Computed values

Compound, Space group, System, Method, Remark, Result
sinoite (disilicon dinitride oxide), -, "nitrogen antisite on the oxygen site paired with carbon substituting for nitrogen, charge +1, spin 1/2, about C1 symmetry, nucleus: C with 1 N at 1.48 Å and 3 Si at 1.83 to 2.02 Å, part of the defect, 1.48 Å from the atom with the most spin", r2SCAN on HSE06 geometries, in a test radical the isotropic part was over 25% off the all-electron value, isotropic ¹³C hyperfine coupling a 25.6 MHz; axial ¹³C hyperfine coupling b (A∥ = a + 2b) 28.6 MHz
"silicon (111) surface, initially bare with a (2×2) adatom and rest-atom structure, with 1.3 × 10¹⁴ I atoms/cm² adsorbed", -, 1.53 nm^2 surface supercell, r2SCAN+rVV10, "a rebuilt layer, which a real surface needn't reach", mean Bader charge before the modification (surface Si bonded to 1 I of the added atoms) 0.11 e; mean Bader charge after the modification (surface Si bonded to 1 I of the added atoms) 0.36 e; mean length of the intact back bonds to Si before the modification (surface Si bonded to 1 I of the added atoms) 2.376 Å; mean length of the intact back bonds to Si after the modification (surface Si bonded to 1 I of the added atoms) 2.371 Å
rutile germania, -, "cobalt substituting for germanium, charge 0, spin 1/2, about D2h symmetry, nucleus: Ge with 6 O at 1.87 to 1.92 Å, 3.42 Å from the atom with the most spin, mean of 4 alike", r2SCAN on HSE06 geometries, the isotropic part lacks core polarization, isotropic ⁷³Ge hyperfine coupling a -0.16 MHz; axial ⁷³Ge hyperfine coupling b (A∥ = a + 2b) -0.05 MHz
monoclinic ZrO2, P21/c, "Cl on O's site next to interstitial H, charge +1, spin 1/2, on the O site with 3 Zr at a mean 2.09 Å, about C1 symmetry, nucleus: O with 4 Zr at 2.11 to 2.30 Å, 2.11 Å from the atom with the most spin", r2SCAN on HSE06 geometries, this charge is never the stable one; in a test radical the isotropic part was over 25% off the all-electron value, isotropic ¹⁷O hyperfine coupling a -3.59 MHz; axial ¹⁷O hyperfine coupling b (A∥ = a + 2b) -7.26 MHz
"fluorinated wurtzite ZnO(10-10) slab, 11.9 F per nm²", -, "surface Zn atom (bonded to 2 F and O, and to Cl of the adsorbate; 0.1 Å below the adsorbate-free surface's top heavy atom; one of 2 alike) beside reacted SiHCl3 (split into Cl2HSi (on O) and Cl (on Zn)), adsorption density 0.75 nm⁻²", HSE06 ΔSCF on r2SCAN+rVV10 geometries, "its lab check passed, but had no case like this; the surface is metastable, as it has a lower form; its calibration, in a metal, may not carry over; other products may be lower", "core-level Zn 2p3/2 binding energy (from the vacuum level of the adsorbate-free surface, calibrated to one measured line) 1029.00 eV"
corundum (aluminum oxide), -, "zinc substituting for aluminum paired with fluorine substituting for oxygen, charge -1, spin 1/2, about C1 symmetry, nucleus: Al with 6 O at 1.85 to 1.98 Å, 4.71 Å from the atom with the most spin", r2SCAN on HSE06 geometries, this charge is never the stable one; the isotropic part lacks core polarization, isotropic ²⁷Al hyperfine coupling a 45.5 MHz; axial ²⁷Al hyperfine coupling b (A∥ = a + 2b) 1.59 MHz
4H-SiC, P63mc, "Sc on Si's site next to vanadium (V, which isn't a vacancy) on Si's site, on the quasi-cubic site of Si and the quasi-cubic site of Si, net spin 1 μB at charge -1 and 2 μB at charge -2", r²SCAN, the pair isn't bound at some charges; such values missed their lab check, emission width at 0 K (hole capture at charge -2) 0.40 eV
reaction Co(iPr-dad)2* → Co(iPr-dad)* + iPr-dad* on Co/Si-terminated CoSi(100) precovered with 0.6 iPr-dad per nm², -, "1.56 nm² cell, iPr-dad: 1,4-diisopropyl-1,4-diazabutadiene", optB88-vdW//rev-vdW-DF2, "the same calculation in rev-vdW-DF2 missed its lab check on clean surfaces' barriers; close to its periodic image, so may depend on the cell's size; a lower path may have been missed; only an estimate, as no saddle converged", activation barrier from the adsorbed reactant 1.89 eV